DFT results

Crystal & Space group & System & Theory & Remark & Result \\
\hline
CaCu$_{12}$ & No. 12 & neutral C$_{i}$, 26-atom cell & DFT (r2SCAN) & - & mean density of states in a window of roughly ±0.4 eV centred on E$_{F}$ 0.326 states/eV per atom \\
Al$_{7}$P$_{6}$As & No. 44 & neutral Al$_{P}$ (site 2 of 3), 28-atom cell, from the pure elements & DFT (LDA) & doubtful: it includes the strain energy of another functional's geometry & E$_{f}$ 4.2 eV \\
ZrNb3Fe4P4 & Pm & - & DFT-PBEsol & - & atomic volume 13 A^3/atom \\
cubic zinc nitride & - & Ge$_{N}$ (site 1 of 2), 1 in 16 & DFT (r2SCAN) & - & length of lattice vector a 9.871 Å; avg. dopant–NN distance (6 neighbors) 2.438 Å; relative variation of the volume per atom 4.771 % \\
LaCoN$_{3}$(010) surface & No. 12 & 4.0 Å film & DFT-PBEsol & - & conduction band minimum below the vacuum level 2.6 eV \\
HfZr$_{2}$Se$_{3}$Te$_{3}$ & - & Sb$_{Te}$ (site 3 of 3) in a sheet, 1 in 9 & DFT (r2SCAN) & - & mean density of states in a window of roughly ±0.4 eV centred on E$_{F}$ 0.159 states/eV per atom \\
Tl$_{2}$MnCl$_{2}$Br$_{4}$ & No. 139 & neutral Cl$_{i}$, 36-atom cell, from the pure elements & DFT-PBEsol & doubtful: the cell's symmetry or starting geometry may have kept it from a lower structure & E$_{f}$ 1.5 eV \\
CaZn3Ga & I4mm & In substituting for Ga, 1 in 5 & MS0 & doubtful: it includes the strain energy of another functional's geometry & substitution energy 0.4 eV \\